Simulation summary

ordered Ge0.375Si0.625 (space group Cmm2, #35) (+0.8% uniaxial strain along [010]) was studied in GFN1-xTB (tight binding), where its theoretical band gap equals 0.26 eV.
Within HSE06@PBE, Pb6HgZnS8 (space group P2/m) (on the lattice of Pb6HgZnSe8) is found to have a theoretical band gap of 1.48 eV.
Pd2PtSi4W (space group Pm, #6) was studied in PBE, where its theoretical band gap equals 0.00 eV.
ordered CdS0.5Se0.5 (space group P-4m2, #115) (-1.5% biaxial strain in the (001) plane) was studied in vdW-DF-cx, where its theoretical band gap equals 0.80 eV.